When Cs24Pr8ScSb15O48 (P3m1) is calculated with DFT (r2SCAN), the formation enthalpy is -2.12 eV/atom.
We ran HSEsol on triclinic Ti₃Sc₄O₁₂ (P1̄) and found that its magnetization M is 0.00 Bohr magnetons per atom.
We ran DFT (r2SCAN) on rhombohedral RuBa₄O₆ (R3̄c) and found that its G-modulus is 41 GPa and its Young's modulus of elasticity is 105 GPa.
We ran DFT (r2SCAN) on the (10-17) surface of Hf2Ta2C3 (R-3m) (remark: on (10−17), with the saddle 0.21 eV below the gas) and found that its r2SCAN H₂(g) dissociative chemisorption barrier is 0 eV.
When rhombohedral SnRb₄Cl₆ (R3̄c) is calculated with hybrid DFT (HSE06), the calculated bandgap energy is 4.53 eV.
When hexagonal Zn₃Pd₅Sr₄ (P6̄m2) (species: F2) is calculated with DFT (r2SCAN), the energy released on F₂ uptake is 12.37 eV per molecule and the first-step gravimetric F₂ capacity is 3.5 %.
We ran DFT (r2SCAN) on interstitial H (Hᵢ) in hexagonal Al₃Zr₃C₅ (P6₃/mmc) and found that its H binding energy (one added atom) is -0.83 eV, its change in cell volume induced by one extra hydrogen atom is 3.8 Å3 and its change in total magnetic moment of the cell on adding one H atom is 0.00 Bohr magnetons.
We ran hybrid DFT (HSE06) on monoclinic Al₂CaO₄ (P2₁/c) and found that its calculated min. direct gap is 6.30 eV.